Relaxed structures from a DFT study of the recoil ejection of Mo from the surface of initially bare Mo(100), then modified (added N: 5.1 per nm²)

They can include metastable forms, forms that only their symmetry keeps from distorting, and reference structures, such as a clean host or a free molecule. Many lattices were held, and may come from another functional. Learned potentials proposed many of the starting structures, and made any amorphous part.

A slab (56 Mo and 4 N atoms), relaxed in r2SCAN with the first 16 atoms held:
60
Lattice="8.8926 0 0 0 8.8926 0 0 0 23.8" pbc="T T F"
Mo 2.223 0 2
Mo 6.67 0 2
Mo 0 2.223 2
Mo 4.446 2.223 2
Mo 2.223 4.446 2
Mo 6.67 4.446 2
Mo 0 6.67 2
Mo 4.446 6.67 2
Mo 0 0 3.572
Mo 4.446 0 3.572
Mo 2.223 2.223 3.572
Mo 6.67 2.223 3.572
Mo 0 4.446 3.572
Mo 4.446 4.446 3.572
Mo 2.223 6.67 3.572
Mo 6.67 6.67 3.572
Mo 6.669 0.004 5.115
Mo 0.004 2.223 5.115
Mo 4.442 2.223 5.115
Mo 6.669 4.442 5.115
Mo 2.223 4.45 5.115
Mo 4.45 6.67 5.115
Mo 8.889 6.669 5.115
Mo 2.223 8.889 5.115
Mo 0 0 6.743
Mo 4.446 0 6.743
Mo 2.223 2.223 6.694
Mo 6.669 2.223 6.694
Mo 0 4.446 6.743
Mo 4.446 4.446 6.743
Mo 2.223 6.669 6.694
Mo 6.669 6.67 6.694
Mo 2.223 0.016 8.259
Mo 4.462 2.223 8.259
Mo 8.877 2.223 8.259
Mo 2.223 4.431 8.259
Mo 6.669 4.462 8.259
Mo 0.015 6.67 8.259
Mo 4.431 6.67 8.259
Mo 6.669 8.877 8.259
Mo 2.223 2.223 9.762
Mo 6.669 2.223 9.762
Mo 2.223 6.67 9.762
Mo 6.669 6.669 9.762
Mo 0 0 9.933
Mo 4.446 0 9.933
Mo 0 4.446 9.933
Mo 4.446 4.446 9.933
Mo 6.669 0.135 11.411
Mo 0.135 2.223 11.411
Mo 4.311 2.223 11.411
Mo 6.669 4.311 11.411
Mo 2.223 4.582 11.411
Mo 4.581 6.67 11.411
Mo 8.757 6.67 11.411
Mo 2.223 8.757 11.411
N 2.223 2.222 11.852
N 6.671 2.223 11.852
N 2.224 6.669 11.852
N 6.669 6.669 11.852
